First-principles data

## Sr₂ZnPAs (space group P2₁/m)
DFT (PBEsol) results
minimum optical phonon frequency ω_min at the Γ point (imaginary modes negative): 52.29 cm-1